BaZn₂AlGe in I4mm, (100) facet, film thickness 13.3 Å / HISS+SOC / calculated electronic band gap 0.00 eV
La₆AlTe₂ in P6̄2m / HISS / calculated electronic band gap 0.00 eV